First-principles data

crystal; case; theory; remark; energy of the final state relative to the neutral site alone and a free H atom [eV]
an O vacancy near the interface of GeO2 on Ge(001); 5.1 Å into the amorphous GeO2 from interface 2, total charge 0, reaction: Ge-Ge + a free H atom → Ge• + H-Ge, or a bridge of H; RPBE; "one path at one site in one model; may include a change elsewhere in the stack; not checked against measurements"; -2.05